DFT results

perovskite superlattice with CaTiO3 and CaHfO3 layered parallel to the (111) plane, period of 2 + 2 cation planes, relaxed to zero stress by PBEsol (remark: not checked against measurements) → energy relative to 0.5 perovskite CaTiO3 + 0.5 perovskite CaHfO3 65.6 meV per formula unit